Computed values

PET-OMAD-S (machine-learned potential) gives tetragonal K2CdSiTe4 in I-42m an atomic volume of 31.8 Å^3/atom. PBEsol+D3(BJ) gives orthorhombic In2Al2NP3 in Amm2 (biaxial ε∥ = -4.5%, (001) plane) an elastic strain energy of 28.60 meV atom⁻¹ and an average of the two in-plane principal stresses (tension taken as positive) of -5.226 GPa.